Simulation summary

With MACE-MPA-0 (machine-learned potential), we obtain for neutral antisite Hg on the Sn sublattice in monoclinic Cu₂HgSnSe₃Te (Cm) (relative to the pure elements, supercell of 32 atoms) an E_form of 0.82 eV.
With MS-B86bl, we obtain for tetragonal Ti₂PdSi₂(100) (P4/mbm) (slab thickness = 12.4 Å) (remark: doubtful: it includes the strain energy of another functional's geometry) a surface energy σ of 2.12 J m-2.
With DFT-r2SCAN, we obtain for CaPb15Se16 (Im-3m) a unit-cell parameter a of 12.34 Å.
Calculations on trigonal Mg₂Pd₃Sb(112̄0) (P3̄m1) (slab thickness = 6.8 Å) with DFT-PBEsol yield a surface energy σ of 1.00 J m-2.
With r2SCAN-L, we obtain for substitutional Sn on the Rh site in rhombohedral Sr₃InRhO₆ (R3̄c) (on 1 of 4 sublattice sites) (remark: doubtful: it includes the strain energy of another functional's geometry) a ΔE_sub of 0.26 eV.
Calculations on orthorhombic Hf₂TaAg (Ama2) with DFT-r2SCAN yield an average nearest-neighbor distance around Hf (CN = 14) of 3.126 Å.
Calculations on a neutral Si-site vacancy (next to 2 Ge and 2 Si) in orthorhombic ordered Si₀.₅Ge₀.₂₅Sn₀.₂₅ (Pmm2) (biaxial ε_∥ = +1.5% on (001) ≡ {001}_tet, 32 atoms/cell, μ_i from the pure elements) with DFT (LDA) (remark: doubtful: it includes the strain energy of another functional's geometry) yield an E_form of 2.75 eV.
Calculations on substitutional I on the Br site in a sheet of At₂Br (on 1 of 12 sublattice sites) with optB88-vdW (remark: doubtful) yield an ionization potential (IP) of 6.13 eV.
With DFT-r2SCAN, we obtain for a neutral Pt-site vacancy (8-fold site) in tetragonal Pt₃NiAl₄ (P4/mmm) (relative to the pure elements, supercell of 32 atoms) an E_form of 1.35 eV.
Calculations on substitutional Ta on the Nb site in 2H-niobium diselenide (P6₃/mmc) (on 1 of 8 sublattice sites) with GFN1-xTB (tight binding) yield a density of states within about 0.4 eV of the Fermi energy of 1.101 states/eV per atom.
With r2SCAN+D3(BJ)+SOC, we obtain for substitutional Li on the Au site in AuCu I (on 1 of 16 sublattice sites) a density of states within about 0.4 eV of the Fermi energy of 0.287 states/eV per atom.
With r2SCAN+D4, we obtain for a neutral Al-site vacancy in cubic Cd₄Al₆O₁₂S (I4̄3m) (46-atom supercell) a total spin moment per cell of 3 Bohr magnetons and a largest on-site spin moment of 0.602 Bohr magnetons.
With r2SCAN+rVV10, we obtain for a neutral Si-site vacancy in trigonal silicon phosphide (P3̄m1) (36-atom supercell, P-rich conditions) (remark: doubtful: it includes the strain energy of another functional's geometry) an E_form of 2.36 eV.
Calculations on monoclinic PbCd₂Se₃(010) (C2/c) (slab thickness = 6.2 Å) with DFT (LDA) (remark: doubtful: it includes the strain energy of another functional's geometry) yield a surface energy σ of 0.74 J m-2.
Calculations on substitutional S on the Te site (5-fold site) in a sheet of InSbTe₂ (on 1 of 16 sublattice sites) with DFT-HSE06 (remark: doubtful: it includes the strain energy of another functional's geometry) yield a ΔE_sub of -0.16 eV.
Calculations on the (001) surface of Hf3Zr2Ti2N7 (C2/m) (13.9 Å film) with rev-vdW-DF2 (remark: doubtful: it includes the strain energy of another functional's geometry) yield a surface energy σ of 2.61 J m-2.
With DFT-PBEsol, we obtain for the (100) surface of BaLaNO (Pca21) (3.7 Å film) a calculated min. direct gap of 0.833 eV.
Calculations on a film, in (100) orientation, of MgYAl₄ (~9 Å thick ({11-20} of the parent hexagonal lattice)) with DFT-PBEsol yield a unit-cell parameter a of 6.448 Å, a b-axis length of 8.097 Å, an average nearest-neighbor distance of 2.795 Å and a thickness t measured between outermost atomic centres of 6.999 Å.
With PET-OMat-S (machine-learned potential), we obtain for P substituting for S (site 2 of 6) in a sheet of W4MoS6Te4 (1 in 18) a ΔE_sub of 1.16 eV.
With HISS, we obtain for orthorhombic Ba₂SnBi₂(100) (Cmc2₁) (slab thickness = 9.4 Å) an EA of 2.41 eV.
With DFT-HSE06, we obtain for a neutral P-site vacancy (next to 2 Al and 2 In) in monoclinic ordered In₀.₄Al₀.₆P₀.₄As₀.₆ (Cm) (30-atom supercell) a calculated energy gap between occupied and unoccupied states of 0.000 eV.
Calculations on cubic K₂FeO₆I (Fm3̄m) with DFT-HSE06 (remark: not the ground state) yield a calculated largest E_g near the Fermi energy of 1.744 eV, a calculated energy gap between occupied and unoccupied states of 1.744 eV and a largest on-site spin moment of 4.203 Bohr magnetons.
Calculations on monoclinic ordered Ga₀.₂Al₀.₈P₀.₈As₀.₂(010) (Cm) (slab thickness = 7.8 Å) with LAK yield an EA of 4.06 eV.
With vdW-DF2, we obtain for the (010) surface of PtSTe (P21/m) (13.6 Å film) an E_vac − E_F of 4.97 eV.